DFT results

We ran r2SCAN+rVV10 on NaCl-type InTe and found that its mean Bader basin volume (In) is 22.9 Å³ and its mean Bader basin volume (Te) is 36.4 Å³.
We ran DFT-r2SCAN on C<sub>2</sub>Cs<sub>2</sub>Pd [P-3m1] and found that its mean Bader basin volume (Cs) is 39.7 Å³, its mean Bader basin volume (Pd) is 31.6 Å³ and its mean Bader basin volume (C) is 17.3 Å³.